DFT results

Tetrakis(dimethylamido)hafnium adsorbed on a full inhibitor layer of ethanol (bound by EtOH + OH* → C2H5O* + H2O; 3.4 per nm²), less one molecule per cell, on native oxide of molybdenum, modeled as amorphous MoO3 with 4.1 OH per nm² (1.46 nm² supercell, gas pressure 10 Pa) was studied in transition-state theory on HSE06-D3(BJ)//r²SCAN+rVV10 (remark: not checked against measurements; a structure isn't fully relaxed; one patch of a glass that a learned potential made; with estimated vibrations), where its lg θ_eq for molecular adsorption at 250 °C, with no reactions considered equals 0.0. Within transition-state theory on optB88-vdW//r²SCAN+rVV10, tris(dimethylamino)(methyl)silane adsorbed on a-Al2O3 (7.2 OH/nm²) (1.11 nm² supercell, gas pressure 10 Pa) (remark: not checked against measurements; one patch of a glass that a learned potential made; the slab has a lower form) is found to have a lg θ_eq for molecular adsorption at 250 °C, with no reactions considered of -6.4. H2 adsorbed on a full inhibitor layer of 1,3-dimethylimidazol-2-ylidene (bound by IMe → C5H7N2* + ½ H2; 2.6 per nm²) on Mo(110) (clean surface) (1.54 nm² supercell, gas pressure 10 Pa) was studied in transition-state theory on r²SCAN+rVV10 (remark: this method missed its lab check on layers' densities and losses), where its lg θ_eq for molecular adsorption at 250 °C, with no reactions considered equals -7.5. (cyclopentadienyl)trimethoxohafnium adsorbed on a full inhibitor layer of (dimethylamino)trimethylsilane (bound by SiMe3(NMe2) → SiC5H14N* + ½ H2; 2.0 per nm²) on W(110) (clean surface) (1.48 nm² supercell, gas pressure 10 Pa) was studied in transition-state theory on r²SCAN+rVV10 (remark: not checked against measurements; with estimated vibrations), where its lg θ_eq for molecular adsorption at 250 °C, with no reactions considered equals -8.6. HfCl4 adsorbed on a full inhibitor layer of butanethiol (bound by BuSH + OH* → C4H9S* + H2O; 3.3 per nm²), less one molecule per cell, on a-HfO2 (6.7 OH/nm²) (1.19 nm² supercell, gas pressure 10 Pa) was studied in transition-state theory on HSE06-D3(BJ)//r²SCAN+rVV10 (remark: not checked against measurements; one patch of a glass that a learned potential made; with estimated vibrations), where its lg θ_eq for molecular adsorption at 250 °C, with no reactions considered equals 0.0. Within transition-state theory on r²SCAN+rVV10, Mo(CO)6 adsorbed on a full inhibitor layer of benzotriazole (bound by benzotriazole + NH2* → C6H4N3* + NH3; 3.4 per nm²) on a-Si3N4 slab terminated by NH2 (4.3 nm⁻²) and NH (4.3 nm⁻²) (1.16 nm² supercell, gas pressure 10 Pa) (remark: not checked against measurements; one patch of a glass that a learned potential made; the slab has a lower form; with estimated vibrations) is found to have a lg θ_eq for molecular adsorption at 250 °C, with no reactions considered of -7.2. Tricarbonyl(1,3-cyclohexadiene)ruthenium adsorbed on a full inhibitor layer of bis(dimethylamino)dimethylsilane (bound by SiMe2(NMe2)2 → SiC4H12N* + C2H6N*; 1.1 per nm²), less one molecule per cell, on bare TiN(100) (1.78 nm² cell, gas at 10 Pa) was studied in transition-state theory on r²SCAN+rVV10 (remark: not checked against measurements; with estimated vibrations), where its lg θ_eq for molecular adsorption at 250 °C, with no reactions considered equals -4.4. Within transition-state theory on r²SCAN+rVV10, butanethiol adsorbed on Ru(0001) precovered with one monolayer of H in threefold fcc hollows (1.01 nm² supercell, gas pressure 10 Pa) (remark: not checked against measurements) is found to have a lg θ_eq for molecular adsorption at 250 °C, with no reactions considered of -7.2. Bis(ethylcyclopentadienyl)ruthenium adsorbed on a full inhibitor layer of benzoic acid (bound by PhCOOH + OH* → C7H5O2* + H2O; 0.7 per nm²) on methylated a-SiO2 slab modeling SiOCH, bearing 2.8 Si-CH3 groups and 1.4 OH groups per nm² (1.45 nm² supercell, gas pressure 10 Pa) was studied in transition-state theory on optB88-vdW//r²SCAN+rVV10 (remark: not checked against measurements; one patch of a glass that a learned potential made; the slab may have a lower form; with estimated vibrations), where its lg θ_eq for molecular adsorption at 250 °C, with no reactions considered equals -4.5. Within transition-state theory on optB88-vdW//r²SCAN+rVV10, MoOCl4 adsorbed on model native oxide of Cu: Cu2O(100), bridging OH coverage 5.6 per nm² (1.43 nm² supercell, gas pressure 10 Pa) (remark: not checked against measurements; an electron probably moves on adsorption) is found to have a lg θ_eq for molecular adsorption at 250 °C, with no reactions considered of 0.0. Within transition-state theory on optB88-vdW//r²SCAN+rVV10, bis(cyclopentadienyl)ruthenium adsorbed on bare NiAl(110) slab (0.92 nm² supercell, gas pressure 10 Pa) (remark: not checked against measurements) is found to have a lg θ_eq for molecular adsorption at 250 °C, with no reactions considered of -5.9. Within transition-state theory on rev-vdW-DF2//r²SCAN+rVV10, H2 adsorbed on a full inhibitor layer of methanesulfonic acid (bound by MeSO3H → CH3SO3* + ½ H2; 5.4 per nm²) on bare Cu(111) (1.48 nm² cell, gas at 10 Pa) (remark: r2SCAN+rVV10 missed its lab check on layers' densities and losses) is found to have a lg θ_eq for molecular adsorption at 250 °C, with no reactions considered of -12.2. MoO2Cl2 adsorbed on a full inhibitor layer of (dimethylamino)trimethylsilane (bound by SiMe3(NMe2) + H* → SiC3H9* + C2H7N; 3.9 per nm²), less one molecule per cell, on a-Ta2O5 (4.7 OH/nm²) (1.27 nm² supercell, gas pressure 10 Pa) was studied in transition-state theory on rev-vdW-DF2//r²SCAN+rVV10 (remark: not checked against measurements; one patch of a glass that a learned potential made; the slab has a lower form; with estimated vibrations), where its lg θ_eq for molecular adsorption at 400 °C, with no reactions considered equals -8.9. Within transition-state theory on rev-vdW-DF2//r²SCAN+rVV10, HfCl4 adsorbed on a full inhibitor layer of ethanol (bound by EtOH + OH* → C2H5O* + H2O; 4.1 per nm²) on a-TiO2 (4.1 OH/nm²) (1.46 nm² supercell, gas pressure 10 Pa) (remark: not checked against measurements; one patch of a glass that a learned potential made; with estimated vibrations) is found to have a lg θ_eq for molecular adsorption at 250 °C, with no reactions considered of -0.6. Within transition-state theory on HSE06-D3(BJ)//r²SCAN+rVV10, bis(ethylbenzene)molybdenum adsorbed on Si(100)-(2×1), with one H on each dimer atom (1.18 nm² cell, gas at 10 Pa) (remark: not checked against measurements; a structure isn't fully relaxed; an electron probably moves on adsorption; crowded by its periodic images) is found to have a lg θ_eq for molecular adsorption at 250 °C, with no reactions considered of -6.1. Si2H6 adsorbed on Si0.5Ge0.5(100)-(2×1), with one Cl on each dimer atom (1.22 nm² cell, gas at 10 Pa) was studied in transition-state theory on r²SCAN+rVV10 (remark: not checked against measurements; a lower, reacted state exists; one random arrangement of the alloy), where its lg θ_eq for molecular adsorption at 250 °C, with no reactions considered equals -9.1.